DFT results

crystal; space group; theory; DOS within ~0.2 eV of E_F [states/eV per atom]
SrPd2Ge2; I4/mmm; SG4; 0.551